Formula; Space group; Theory; Theoretical energy gap [eV]
MgCdZn2Te4; P-42m; mBJ; 2.31